Fe3RhPt12 [P4/mmm] by r2SCAN meta-GGA → Bader partial charge averaged over Fe sites 1.05 e, Bader partial charge averaged over Rh sites 0.27 e, Bader partial charge averaged over Pt sites -0.28 e
MgHfIrGa [F-43m] by r2SCAN meta-GGA → number of 4p electrons per gallium atom in filled states 2.7, centre of gravity of the occupied Ga 4p states with respect to the Fermi energy -3.37 eV
C9H16ClNO5 [P-1] by r2SCAN + SOC → hole-band spin splitting 0.00 meV, linear-in-k valence-band spin-splitting parameter 0.00 eV Å, conduction-band spin splitting 0.00 meV, conduction-band spin-splitting constant α 0.00 eV Å
CeNi2B2C [I4/mmm] by r2SCAN meta-GGA → unscreened intraband plasma energy 4.23 eV, minimum unscreened plasma energy over polarizations 4.03 eV, solar absorptance of an opaque sample 45 %, luminous transmittance of a 10 nm thick film 23 %, mean interband ε″ (800–2500 nm) 23